DFT results

compound	space group	case	theory	remark	electron band mass [m0]	expt.
sodium hydrogen selenide	C2/m, no. 12	-	optB88-vdW	-	0.34	-
LiHTe	Pmc2_1, no. 26	+1.5% biaxial strain in the (100) plane	LAK	doubtful	0.48	-
Au2CdSnS4	Pmn21	-	DFT-r2SCAN	-	0.45	-
moganite (silica)	-	+1.6% biaxial strain in the (010) plane	DFT-PBEsol	-	0.51	SiO2 (amorphous): electron mass = 0.5 m_e (film, tunnelling effective mass, thermally grown thin oxide, Fowler-Nordheim tunnelling)
CoAsO4	C2/m, no. 12	-	r²SCAN+rVV10	-	1.08	-
HfSn3SSe7	P3m1, no. 156	-	DFT (LDA)	-	0.47	-
dibarium trisilicate	P2_1, no. 4	+1.5% biaxial strain in the (001) plane	HSEsol+SOC	-	0.46	-
SnSeO5	C2/c, no. 15	at 3 GPa	DFT-r2SCAN	-	0.45	-
SnPbMg2Se2Te2	P3m1, no. 156	-1% biaxial strain in the (0001) plane	WC	doubtful	0.31	-
BaCaCdP2	Cmc21	on the lattice of BaCaZnP2	AM05	-	0.36	-
MgCuAgI4	Aem2, no. 39	-	DFT-r2SCAN	-	0.26	-
alpha-nickel molybdate	-	+2.4% biaxial strain in the (001) plane, other dimensions held	DFT-HSE06	doubtful	3.96	-
delafossite copper aluminum oxide	R-3m, no. 166	+2% uniaxial strain along [0001], other dimensions held	DFT-PBEsol	-	0.63	-
ordered TiGe0.5Si0.5O4	I-4, no. 82	-	MS2	doubtful	3.50	-
AgSb2BiSe6	-	two-dimensional structure	revTPSS	-	0.13	-
K2SrPbSi2O7	P3	-	vdW-DF3-opt1	-	4.03	-